First-principles data

Task: estimate the r2SCAN+U result for Rb3CrF7 [P4/mbm].
Answer: CBM effective mass 26.00 m_0

Q: What does r2SCAN+rVV10 give for C₅H₁₆NO₅P [P1̄, triclinic]?
A: The CBM effective mass is 0.95 m_0.

Task: estimate the r2SCAN+U result for Co₃Cr(PO₄)₄ [Pm, monoclinic].
Answer: CBM effective mass 25.00 m_0

Q: What does r2SCAN give for MgGeAs2 [I-42d]?
A: The CBM effective mass is 0.12 m_0.

Q: What does r2SCAN give for Li₂HgGeF₈ [C2/m, monoclinic]?
A: The CBM effective mass is 0.70 m_0.

Q: What does r2SCAN give for K₃WO₃F₃ [R3, rhombohedral]?
A: The CBM effective mass is 3.70 m_0.

Task: estimate the r2SCAN result for half-Heusler TiPtSn [F-43m].
Answer: CBM effective mass 0.82 m_0

Task: estimate the r2SCAN result for Pb₄Sn₂Sb₂O₁₃ [Imm2, orthorhombic].
Answer: CBM effective mass 0.31 m_0

Q: What does r2SCAN+rVV10 give for CaSO4·2H2O [C2/c]?
A: The CBM effective mass is 0.55 m_0.

Q: What does r2SCAN+rVV10 give for C₆H₁₆Cl₂N₂O₃ [P2₁, monoclinic]?
A: The CBM effective mass is 1.10 m_0.

Q: What does r2SCAN give for AgHg2AlS4 [I-42m]?
A: The CBM effective mass is 0.15 m_0.

Q: What does r2SCAN give for Nb-1212 (Sr₂GdCu₂NbO₈) [I4/mcm, tetragonal]?
A: The CBM effective mass is 1.10 m_0.

Task: estimate the r2SCAN result for Ba₄RhSbO₈ [Cmmm, orthorhombic].
Answer: CBM effective mass 0.87 m_0

Q: What does r2SCAN+rVV10 give for C₁₃H₁₄Cl₂N₂Pb [P2₁/m, monoclinic]?
A: The CBM effective mass is 2.10 m_0.

Task: estimate the r2SCAN+rVV10 result for MgNpCl₆ [R3̄, rhombohedral].
Answer: CBM effective mass 13.00 m_0

Task: estimate the r2SCAN+rVV10 result for RaSbO₂I [Cmcm, orthorhombic].
Answer: CBM effective mass 0.73 m_0

Task: estimate the r2SCAN result for Cd2UWO8 [Cmmm].
Answer: CBM effective mass 44.00 m_0

Q: What does r2SCAN+rVV10 give for Na₂In₂Te₃Se [C2, monoclinic]?
A: The CBM effective mass is 0.24 m_0.

Task: estimate the r2SCAN result for Sr11(CN2)2N6 [P42/mnm].
Answer: CBM effective mass 0.49 m_0

Task: estimate the r2SCAN result for Ba₂CuReO₆ [R3̄m, rhombohedral].
Answer: CBM effective mass 1.80 m_0

Q: What does r2SCAN+rVV10 give for CrH₁₆C₈O₂Br₂ [P1̄, triclinic]?
A: The CBM effective mass is 13.00 m_0.

Task: estimate the r2SCAN+U+rVV10 result for MgNiI₄ [P2/m, monoclinic].
Answer: CBM effective mass 4.70 m_0

Task: estimate the r2SCAN result for K3LiPb2O6 [C2/m].
Answer: CBM effective mass 0.43 m_0

Task: estimate the r2SCAN+rVV10 result for zirconium dichloride [P1̄, triclinic].
Answer: CBM effective mass 3.40 m_0